DFT results

HSE06@PBE predicts that the B1 magnesium sulfide(001) surface (5.2 Å film) has a calculated E_gap of 4.34 eV.
HSE06@PBE gives the (010) surface of MgSnO2 (P21/m) (3.6 Å film) an E_vac − E_VBM of 5.51 eV.
PBE0@PBE gives the aluminum phosphate(001) surface (P21) (4.5 Å film) an E_vac − E_VBM of 10.01 eV.
optB88-vdW gives the GaVC2(10-10) surface (P63mc) (8.6 Å film) (remark: doubtful: it includes the strain energy of another functional's geometry) an E_surf of 1.86 J m-2.